{"compound": "monoclinic HfO2", "space_group": "P21/c", "system": "Nb on Hf's site next to a vacancy of O, charge -1, spin 1, on the O site with 4 Hf at a mean 2.20 Å, about C1 symmetry, nucleus: O with 3 Hf at 2.04 to 2.13 Å, 3.52 Å from the atom with the most spin", "method": "r2SCAN on HSE06 geometries", "remark": "the sign means little, as η is near 1", "¹⁷O C_Q [MHz]": 0.62}
{"compound": "PtAl2", "space_group": "Fm-3m", "system": "fluorite-type structure, in shear on (111) along [1-10], other stresses relaxed", "method": "DFT-r2SCAN", "remark": "past the first instability in r2SCAN", "shear-induced dilatation at 10.5% shear strain [%]": -0.2, "shear-induced dilatation at 11.4% shear strain [%]": -0.3, "shear-induced dilatation at 12.2% shear strain [%]": -0.3, "shear-induced dilatation at 14% shear strain [%]": -0.6}
{"compound": "rutile tin dioxide", "space_group": "P4₂/mnm, no. 136", "system": "Pt substituting for Sn (PtSn), chemical potentials referenced to the elemental phases", "method": "DFT-HSE06", "remark": "a hybrid suits this metal reservoir poorly; not checked against measurements", "defect formation energy with E_F halfway between the VBM and CBM [eV]": 3.66, "q minimizing the formation energy E_f(q) at E_F = E_g/2 above the VBM [e]": 0.00, "defect formation energy ΔH_D,q (q = +1, E_F = E_V) [eV]": 2.84, "defect formation energy ΔH_D,q (q = 0, E_F = E_V) [eV]": 3.66}
{"compound": "a 3-atom Mg cluster on TiN(111), with a full layer of F in the places of the next N", "system": "lowest heaped or upright form", "method": "r2SCAN+rVV10", "remark": "an idealized termination", "minimum Mg-Mg interatomic distance in the cluster [Å]": 2.90, "closest contact with a surface F atom [Å]": 2.03, "cluster-projected net spin moment, Hirshfeld scheme [Bohr magnetons]": 0.0, "E_adh (vs. isolated cluster at its as-adsorbed geometry, positive if bound) [eV]": 1.76}
{"compound": "o-ZrO₂ (Pca2_1) anion-doped with S on 3.12% of the anion sublattice", "system": "uniform P → −P switching, polar ↔ spacer layer conversion, unstressed Zr₃₂O₆₂S₂ cell", "method": "r2SCAN+rVV10", "remark": "this method missed its lab check; real films switch at far lower fields", "intrinsic E_c from the steepest slope of the path (forward) [MV/cm]": 12.1, "intrinsic coercive field for backward switching, from the steepest slope of the energy path [MV/cm]": 7.9}
{"compound": "V_Si near the fully strained Si₀.₅Ge₀.₅/Si(001) heterointerface", "system": "7.5 Å into Si from interface 1, 4-fold Si-coordinated site", "method": "DFT-r2SCAN", "remark": "one site in one model; one charge is only metastable; the same calculation in HSE06 missed its lab check", "ε(+2/+1) − E_VBM, Si₀.₅Ge₀.₅ [eV]": -0.45, "ε(+1/0) − E_VBM, Si₀.₅Ge₀.₅ [eV]": -0.39}
{"compound": "hydroxylated β-Ga₂O₃(010) (5.8 terminal OH/nm², 5.8 bridging OH/nm²)", "system": "N atom (in C11H25HfN3; bonded to 2 C and Hf) of reacted HfCp(NMe2)3 (turned into C11H25HfN3 (with H2 from the slab, on O)), surface coverage 0.73 nm⁻²", "method": "PBEsol ΔSCF on r2SCAN+rVV10 geometries", "remark": "its lab check passed, but had no case like this; other products may be lower", "N 1s binding energy (referenced to the vacuum level of the adsorbate-free surface, calibrated to one measured line) [eV]": 403.20}
{"compound": "surface decomposition of AlHI₂* to AlHI* + I* on the Al termination of NiAl(100)", "method": "r2SCAN+rVV10//rev-vdW-DF2", "remark": "the same calculation in rev-vdW-DF2 missed its lab check; the saddle has no imaginary mode on a rigid slab; an earlier saddle may be higher", "activation energy from the adsorbed reactant [eV]": 0.01, "E_TS relative to the gas-phase reactant [eV]": -3.07}
{"compound": "amorphous indium gallium oxide with an atomic In:Ga ratio of 3:1", "system": "O atom (bonded to 2 In and 1 Ga; 3.39 Å from the defect) at interstitial H (charge -1; as H on metal; nearest metals Ga at 1.6 Å, Ga at 2.9 Å, In at 2.9 Å, In at 3.0 Å and Ga at 3.2 Å)", "method": "DFT-r2SCAN", "remark": "such values missed their lab check; a learned potential made the glass; usually not the lowest form at this charge", "C_Q(¹⁷O) [MHz]": 4.17, "electric field gradient asymmetry parameter": 0.68}
{"compound": "(110) face of alpha-PdCl₂", "system": "reaction Pd(hfac)* + Cl* + Hhfac(g) → Pd(hfac)2* + HCl(g) at a top Pd atom (originally bonded to 4 Cl), 1.55 nm² surface cell", "method": "rev-vdW-DF2//r2SCAN+rVV10", "remark": "not checked against measurements; a state may be metastable", "ΔE_uptake of the ligand [eV]": 0.73}
{"compound": "amorphous indium gallium oxide with an atomic In:Ga ratio of 1:2", "system": "O atom (bonded to 3 Ga; 3.95 Å from the defect) at an O vacancy (charge +2; the missing O was bonded to 2 In and 1 Ga; nearest metals In at 1.6 Å, Ga at 2.6 Å, In at 2.6 Å, Ga at 3.1 Å and Ga at 3.6 Å)", "method": "HSE06 on r2SCAN geometries", "remark": "such values missed their lab check; a learned potential made the glass; includes a lasting rearrangement of the glass", "C_Q(¹⁷O) [MHz]": 5.70}
{"compound": "aqueous cleavage of the Si-O bond of Si(CH3)2-O in the ring Si(CH3)2O(SiH2O) (a cluster model of a low-k organosilicate) by water", "system": "in neat water with 3 additional explicit waters, associative route", "method": "ωB97M-V/C-PCM//B3LYP-D4", "remark": "this method missed its lab check", "Gibbs energy change ΔG for forming the prereaction complex from the separated reactants at 25 °C [kJ/mol]": 29.1, "Gibbs free energy change at 25 °C from the separated reactants to transition state 1 (Si-O bond-forming step) [kJ/mol]": 32.3, "relative Gibbs energy of the intermediate adduct (25 °C, separated reactants taken as zero) [kJ/mol]": 28.9, "G(TS2) − G(separated reactants) for the Si–O bond-breaking step at 25 °C [kJ/mol]": 64.5, "G(product complex) − G(separated reactants) at 25 °C [kJ/mol]": -83.9}
{"compound": "a parallel bilayer of GaSe-type AlS sliding from AbbA BccB to AbbA CaaC stacking", "system": "sites lettered from the bottom, anions in capitals", "method": "optB86b-vdW", "remark": "not checked against measurements", "lattice constant (fixed at the monolayer value) [Å]": 3.561, "change in the potential step ΔV = V(vacuum above) − V(vacuum below) [mV]": -19.4, "half the magnitude of the change in 2D out-of-plane polarization on switching [pC/m]": 0.086, "interlayer shear strength [MPa]": 271, "2D elastic stiffness constant C11 of the monolayer [N/m]": 87.8, "2D elastic stiffness constant C12 of the monolayer [N/m]": 21.6}
{"compound": "R3m InGaZnO₄ with 25% of the Zn atoms replaced by Pb (3.1×10²¹ cm⁻³)", "system": "crystal with separate Ga and Zn layers, neutral dopants in a periodic supercell, undoped r2SCAN lattice parameters, C_s site symmetry, without SOC", "method": "TASK on r2SCAN geometries", "remark": "not checked against measurements; the host is distorted throughout the cell", "conduction band velocity renormalization v/v_undoped at the nominal Fermi level for one electron per dopant (corrected for Brillouin-zone folding)": 0.86, "fraction of spectral weight remaining in the unfolded conduction band at the one-electron-per-dopant filling level [%]": 67, "Pb contribution to the conduction band at the energy reached by filling it with one electron per dopant [%]": 8.0, "contribution of the replaced host atom to the conduction band before doping, at the Fermi level for one electron per dopant [%]": 1.9}
{"compound": "GeSe₂ in non-crystalline form", "system": "one H2O molecule, at the bottleneck of one simulation cell, centered 2.38 Å from the nearest atom of the unperturbed glass, shortest guest–host contact H···Se 2.55 Å", "method": "transition-state theory on r2SCAN+rVV10", "remark": "not checked against measurements; a learned potential made the glass; uncertain by an order of magnitude or more; a real film may be far more permeable", "log10 P at 200 °C for that cell (dilute-gas permeability P in mol/(m·s·Pa))": -15.6, "log10 P at 400 °C for that cell (dilute-gas permeability P in mol/(m·s·Pa))": -15.2}
{"compound": "amorphous oxide with a metal composition of In:Ga:Zn = 1:2:1", "system": "Zn atom (neighbours O at 1.85, 1.86 and 1.92 Å; nearest metal Ga at 3.00 Å; 3.15 Å from the defect) at interstitial H (charge +1; as a hydroxyl; nearest metals Ga at 2.5 Å, In at 2.7 Å, In at 3.0 Å, Zn at 3.0 Å and Ga at 3.1 Å)", "method": "HSE06 on r2SCAN geometries", "remark": "such values missed their lab check; a learned potential made the glass", "⁶⁷Zn NMR quadrupolar coupling parameter C_Q [MHz]": 54.6, "electric field gradient asymmetry parameter": 0.40}
{"compound": "CH₃CH* → CH₃C* + H* on the Al-terminated D0₂₃ ZrAl₃(110) surface", "method": "RPBE//rev-vdW-DF2", "remark": "not checked against measurements", "reaction energy for separately adsorbed reactants and products [eV]": 0.73}
{"compound": "interfacial diffusion of Zr at the Ru(0001)/TiN(111) coincidence interface with Ti-terminated TiN", "system": "16:13 coincidence cell, rotation angle 13.9°, TiN strained by 0.3% and 0.3%", "method": "RPBE", "remark": "the same calculation in r2SCAN missed its lab check; an idealized interface", "migration energy of the Zr–vacancy pair on Ru sites along [21̄1̄0] [eV]": 2.45, "migration energy of the Zr–vacancy pair on Ru sites along [011̄0] [eV]": 2.45}
{"compound": "InP (F-43m) with 6.25% of the In atoms replaced by Hg (1.2×10²¹ cm⁻³)", "system": "periodically repeated neutral impurity, at the pure host's r2SCAN+rVV10 lattice constants, SOC not included", "method": "TASK on r2SCAN geometries", "remark": "not checked against measurements", "E_V − E_F [eV]": 0.249, "CBM position above E_F [eV]": 1.912}
{"compound": "defect complex V_O + 2 H near the heterointerface of an amorphous ZrO₂ film on amorphous Al₂O₃", "system": "0.1 Å deep in a-Al₂O₃, measured from interface 1", "method": "DFT-r2SCAN", "remark": "one site in one model; one charge is only metastable; the glass itself may hold the carrier; the passivant doesn't stay bonded at the defect; the same calculation in HSE06 missed its lab check", "ε(+3/+2) − E_VBM, a-ZrO₂ [eV]": -0.35}
{"compound": "silver interstitial in amorphous Pd₈₀Si₂₀", "system": "initially placed in the largest voids and relaxed, averaged over sites", "method": "RPBE on r2SCAN geometries", "remark": "not checked against measurements; a learned potential made the glass", "solution energy referenced to bulk Ag [eV]": 0.76, "solution energy at the transition state of the lowest-barrier hop (bulk Ag reference) [eV]": 1.58}
{"compound": "the reaction CF3C(O)2CHC(CF3)O* → CHC(CF3)O* + CF3C(O)O* on Rh(100)", "method": "harmonic transition-state theory on RPBE//rev-vdW-DF2", "log10(k_f/s⁻¹) at 200 °C": 8.4, "log10(k_f/s⁻¹) at 300 °C": 9.3, "log10(k_f/s⁻¹) at 400 °C": 10.0, "log10 of the backward rate constant in site⁻¹ s⁻¹ at 300 °C and unit coverages": -5.9}
{"compound": "bare (0001) facet of β-phase Si₃N₄", "system": "band of the antisymmetric deformation of CH3 bonded to N (4 modes per cell) at the reacting site after the step SiMe3(NMe2) → SiMe3* + NMe2*, cell area 1.5 nm²", "method": "rev-vdW-DF2", "remark": "such values missed their lab check in r2SCAN+rVV10; the product may have lower forms", "ω_harm (intensity-weighted mean) [1/cm]": 1445}
{"compound": "activated complex in the gas-phase protolytic reaction between CrO₂Cl₂ and H₂O₂ that yields CrO₂(OOH)Cl and HCl", "system": "via the spin-singlet route", "method": "ωB97X-D3(BJ)", "H···Cl separation in the nascent bond [Å]": 1.70, "MBO of the forming H–Cl bond": 0.37}
{"compound": "amorphous In-Ga-Zn oxide (In:Ga:Zn = 3:1:2)", "system": "In atom (bonded to 6 O; 3.71 Å from the defect) at an O vacancy with one H 2.3 Å away (charge -1; as H on metal; the missing O was bonded to 3 In and 1 Ga; the metals nearest to the vacant site are Ga at 1.8 Å, In at 2.1 Å, In at 2.3 Å, In at 2.7 Å and Zn at 3.0 Å)", "method": "DFT-r2SCAN", "remark": "not checked against measurements; a learned potential made the glass; the structure isn't a minimum in HSE06; it may ionize in a larger cell; metals trap two of the electrons, and in HSE06 such forms are almost never as stable as charge +1; without the cell's charged background, about 0.2 eV higher per unit of positive charge; with the core hole its sign may differ", "initial-state ΔBE(In 1s) vs. the In mean in the defect-free film [eV]": -0.04, "defect-induced initial-state shift in the In 1s binding energy of the same atom [eV]": 0.10}
{"compound": "loss of one H⁺ and 2 H₂O from [Bi(C₄H₅O₆)(H₂O)₇]²⁺ to give [Bi(C₄H₄O₆)(H₂O)₅]⁺ in aqueous solution", "system": "ligand, in any protonation state: L-tartrate", "method": "PBE0-D3(BJ)/SMD//B3LYP-D4 with 12 explicit outer waters", "remark": "the same calculation in ωB97M-V/SMD missed its lab check; the method's mean absolute error on like measurements is 2.2 log units", "acidity constant pK_a at 25 °C": -3.5}
{"compound": "Cl on O's site in amorphous In-Ga-Zn oxide (In:Ga:Zn = 1:4:1)", "system": "at an O site originally bonded to Ga at 1.85 Å, Ga at 1.90 Å, Ga at 2.13 Å, Zn at 2.20 Å, Fermi level at the conduction band minimum, against ½Cl2 and ½O2", "method": "HISS", "remark": "a learned potential made the glass; not checked against measurements; one site in one model", "formation energy in charge state +1 [eV]": 3.40, "formation energy in charge state -1 [eV]": 3.15}
{"compound": "reaction Mo(CH3C(CH2)(CH3)N)((CH3)3CN)(N(CH3)2)2* → Mo((CH3)3CN)(N(CH3)2)2* + CH3C(CH2)(CH3)N* on Mo/Si-terminated tetragonal MoSi2(110)", "method": "rev-vdW-DF2", "remark": "this method missed its lab check; the barrier may be too low, as DFT didn't follow the whole path", "activation energy from the adsorbed reactant [eV]": 0.52}
{"compound": "Pca2₁ ZrO₂ with Ga on 3.12% and V on 3.12% of the cation sites", "system": "σ = 0, single SQS configuration, Zr₃₀GaVO₆₄", "method": "DFT-PBEsol", "remark": "not checked against measurements", "Hill bulk modulus, B_H [GPa]": 188, "Hill average of the shear modulus, μ_H [GPa]": 91}
{"compound": "the reaction Sc(cyclo[C(CH2)CHCHCHCH])(MeCp)2* → Sc(MeCp)2* + cyclo[C(CH2)CHCHCHCH]* on Sc/Si-terminated ScSi(010) (axes c < a < b)", "method": "harmonic transition-state theory on RPBE//rev-vdW-DF2", "log10 of the backward rate constant in site⁻¹ s⁻¹ at 300 °C and unit coverages": 3.5}
{"compound": "[Ir(C₅H₇O₂)(H₂O)₄]²⁺ in aqueous solution", "system": "octahedral, singlet, ligand bound by 2 carbonyl O; ligand, in any protonation state: acetylacetonate", "method": "ωB97M-V/SMD//B3LYP-D4 with 12 explicit outer waters", "net IAO charge on the outer-sphere waters [e]": 0.61}
{"compound": "Nb₂O₅ in non-crystalline form", "system": "reaction Nb-O + H2 → Nb-H + H-O of one molecule with one Nb-O bond, at the bond with the lowest-energy activated complex found", "method": "rev-vdW-DF2 on r2SCAN+rVV10 geometries", "remark": "barely checked against measurements; a learned potential made the glass; probably about 0.2 eV too low, to judge by coupled cluster on molecules; the search is unsure in glasses with a metal; reducing the cations instead may be far more favourable; the attacked bond doesn't fully break", "E_a (from the molecule's lowest state next to the bond) [eV]": 0.63}